Simulation summary

Ni(EtCp) adsorbed on Al-terminated Ni2Al3(10-11) by rev-vdW-DF2 => smallest bond length between Ni of the adsorbate and Al of the surface 2.38 angstrom, longest C-C bond length in the adsorbate 1.53 angstrom, d$_{max}$(Ni-C) within the adsorbate 2.16 angstrom